Simulation summary

rev-vdW-DF2 gives the reaction AlH(CH3)2* → AlH(CH3)* + CH3* on Al/Rh-terminated RhAl(110) precovered with 15.8 Rh per nm² (1.01 nm² cell) (remark: this method missed its lab check on clean surfaces' barriers; the barrier may be far too high, as the top wasn't joined to the reactant; no saddle, as the path falls straight to the products) a maximum energy along the proposed reaction path, relative to the gas-phase reactant of -2.92 eV. rev-vdW-DF2 predicts that the reaction Si3H8* → SiH3SiH2SiH2* + H* on Si-terminated tetragonal WSi2(112) precovered with 18.5 W per nm² (1.24 nm² cell) (remark: this method missed its lab check on clean surfaces' barriers; the layer is metastable; no saddle, as the path falls straight to the products; a reactant or product has no intact minimum; further bonds break past the saddle) has a maximum energy along the proposed reaction path, relative to the gas-phase reactant of -6.86 eV. rev-vdW-DF2 gives the reaction Cu(P(CH3)3)(acac)* → Cu(P(CH3)3)* + acac* on Al-terminated θ-CuAl2(001) precovered with 2.7 CH3CH(CH2)CH3 per nm² (1.83 nm² cell, acac: acetylacetonate) (remark: this method missed its lab check on clean surfaces' barriers; the layer rearranges into a higher form than its reference, and a lower one may exist; the search may have missed a lower arrangement of the layer; no saddle, as the path falls straight to the products) a maximum energy along the proposed reaction path, relative to the gas-phase reactant of -3.65 eV. RPBE//rev-vdW-DF2 gives AlCl3* → AlCl2* + Cl* on the Al-terminated Al3Ti(110) surface with 3.6 CH3CH(CH3)O/nm² preadsorbed (lateral cell area: 1.4 nm²) (remark: the layer rearranges into a higher form than its reference, and a lower one may exist; no saddle was found on the path; the top lies below the separated reactants or products) a maximum energy along the proposed reaction path, relative to the gas-phase reactant of 0.08 eV and a shift in the gas-referenced energy maximum of the proposed path relative to the clean surface of 1.05 eV.